Formula	System	Method	Remark	Infrared band strength per cell for out-of-plane polarisation [km/mol]
pristine Ru(0001)	band of the C-H stretch of CH bonded to two C and Ru (the lower in wavenumber of 2 such; 2 modes per cell) at the reacting site after the step aniline → NHPh* + H* (aniline dissociates at a bond to H), lateral cell size 1.0 nm²	r2SCAN+rVV10	not checked against measurements; the product may have lower forms	0.1
pristine Mo(110)	band of the antisymmetric deformation of CH3 bonded to Al (2 modes per cell) at the reacting site after the step AlMe2(OiPr) → AlMe(OiPr)* + Me*, lateral cell size 1.1 nm²	r2SCAN+rVV10	not checked against measurements; the product may have lower forms	0.3